Simulation summary

BPS4 (boron thiophosphate) [I-4] | DFT (LDA) | elastic tensor component C44 55.13 GPa | highest Γ-point phonon frequency of the simulation cell 686.1 cm-1 | ν_VRH 0.223 | vL (polycrystal) 5.754 km/s | transverse wave speed cT in a polycrystalline solid 3.437 km/s | Debye temperature from elastic constants 433.9 K
Ga2SeS [R3m] | DFT (LDA) | calculated electronic band gap 0.9 eV
SbSeI [P21/c], As substituting for Se, 1 in 12 | rev-vdW-DF2 | ΔE_sub 1.4 eV
SnSi4C5 [R3m], neutral missing silicon atom (VSi) (site 1 of 4), 30-site supercell | DFT (LDA) | total magnetic moment per cell 0.000 μB | max. atomic spin moment ms 0.000 μB
chalcopyrite BeSiN2 [I-42d] | DFT-HSE06 | calculated electronic band gap 4.8 eV
Ta4ScLuY2O16 [C2] | DFT-PBE | calculated electronic band gap 3.9 eV
Bi4SeTe5 [Pm], nanosheet, 1-layer-thick film | PBE+D3(BJ) | formation energy -0.2 eV/atom
NbTe4 (niobium tetratelluride) [P4/mcc], (110) facet, d_slab = 18.4 Å | PET-MAD-S 1.6 (machine-learned potential) | γ_surf 0.1 J/m2
AgAlTe2 [I-42d], Sn substituting for Al, 10% Sn | DFT (LDA) | calculated maximum gap around the Fermi energy 0.550 eV | calculated energy separation between the highest filled and lowest empty states 0.000 eV [measured: undoped AgAlTe2 (chalcopyrite, I-42d): band gap 2.35 eV]
(100) InNiAg surface [I4mm], d_slab = 7.9 Å | RPBE | γ_surf 0.8 J/m2
PdIrMn2 [C2/m], neutral missing palladium atom (VPd), 32-site supercell | DFT-PBEsol | near-Fermi-level density of states (DOS, window half-width ≈ 0.4 eV) 1.002 states/eV per atom | spin polarization around the Fermi energy 1.61 % | total magnetic moment per cell 0.150 μB | max. atomic spin moment ms 3.092 μB
Al2GaSb3 [P3m1], neutral missing antimony atom (VSb) (next to 3 Al and 1 Ga), 24-site supercell | PW91 (remark: doubtful) | total magnetic moment per cell 0.216 μB | max. atomic spin moment ms 0.052 μB
Zr4PtPd3SiGe3 [Pm] | PET-OMat-S (machine-learned potential) | average volume per atom 17 Å3/atom
TiSb2 (titanium diantimonide) [I4/mcm], neutral titanium self-interstitial (Ti_i), 24-site supercell | DFT-PBEsol | near-Fermi-level density of states (DOS, window half-width ≈ 0.4 eV) 0.590 states/eV per atom
TaWS4 [P-6m2], Nb substituting for W, 1 in 4 | SCAN (remark: doubtful: it includes the strain energy of another functional's geometry) | ΔE_sub -1.1 eV
Ta2VC3 [C2/c], (010) surface, 9.3 Å film | DFT-PBE | near-Fermi-level density of states (DOS, window half-width ≈ 0.2 eV) 0.415 states/eV per atom
GdVO4 [I41/amd], (110) surface, 10.3 Å film | DFT-PBE | max. atomic spin moment ms 6.776 μB
CuBr2 (copper(II) bromide) [C2/m], nanosheet, number of layers: 3 | PBEsol+D3(BJ) | calculated electronic band gap 0.0 eV
MgZnSn2O6 [R3], Sb substituting for Sn (site 2 of 2), 1 in 8 | PET-OMat-S (machine-learned potential) | ΔE_sub 1.0 eV
hexagonal cesium cadmium bromide, antimony incorporated on the cadmium sublattice (SbCd), 1 in every 6 substituted | PBE+D3(BJ) (remark: doubtful: it includes the strain energy of another functional's geometry) | ΔE_sub 2.6 eV
InP (indium phosphide), film with its surfaces parallel to the (110) planes, t ≈ 10 Å, outermost P atoms replaced with As | HSE06@PBE | EA 3.8 eV
(100) orthorhombic perovskite calcium ruthenium trioxide surface, d_slab = 11.1 Å | DFT-r2SCAN (remark: doubtful) | work function 4.5 eV
Sb4Se3Te3 [Pm] | PBE+D3(BJ) | mean layer spacing 12.21 Å
Bi2Sb2S3Te3, lead incorporated on the antimony sublattice (PbSb) (site 1 of 2) in a sheet, 1 in every 4 substituted | DFT-HSE06 | calculated maximum gap around the Fermi energy 0.917 eV | calculated energy separation between the highest filled and lowest empty states 0.000 eV